DFT results

Compound, Symmetry, System, Functional, Result
Cu2WS2Se2, "P2, No. 3", "atomically thin sheet, 1L", PBE+D3(BJ), mean nearest-neighbour distance 2.301 Å; thickness d from the bottommost to the topmost atom 2.913 Å; unit-cell parameter a 5.460 Å; lattice constant b 5.461 Å
ZrSi2, "Cmcm, No. 63", "(0 0 1) facet, 7.4 Å thick film", PBE, mean nearest-neighbour distance 2.526 Å; separation of the film's two opposite outermost atomic planes 5.748 Å; minimum atomic pair distance r_min 2.390 Å
MoFe2B4, -, "(001)-oriented slab, roughly 12 Å in thickness, outermost Fe sites occupied by Co", PBEsol, mean nearest-neighbour distance 1.924 Å; thickness d from the bottommost to the topmost atom 10.69 Å; substituent–host nearest-neighbor distance in the film 1.990 Å
fluorite-type CoSi2, Fm-3m, "(111) surface, 9.2 Å film", PBEsol, mean nearest-neighbour distance 2.287 Å; separation of the film's two opposite outermost atomic planes 7.593 Å; minimum atomic pair distance r_min 2.272 Å